When an O atom (bonded to 1 In and 2 Ga; 2.80 Å from the defect) at interstitial H (charge +1; as a hydroxyl; nearest metals In at 2.6 Å, In at 2.6 Å, In at 2.7 Å, Ga at 2.8 Å and Ga at 2.8 Å) in amorphous InGaZnO4 of low density (5.53 g/cm³) is calculated with DFT-r2SCAN (remark: such values missed their lab check; a learned potential made the glass; includes a lasting rearrangement of the glass), the ¹⁷O QCC (C_Q) is 6.14 MHz and the η_Q is 0.12.